First-principles data

Formula  Symmetry  Theory  Wavelength (dip in reflectance) [nm]  Reflectance (dip in reflectance) [%]
La6GeAs3S2  C2/m  r2SCAN+rVV10  690  26
calcium silver germanide (Ca3Ag4Ge4)  Immm  r2SCAN  620  32
cerium sulfide (CeS)  Fm-3m  r2SCAN  670  42
Mg-Ti-Ir-Ga compound MgTiIrGa  F-43m  r2SCAN  520  42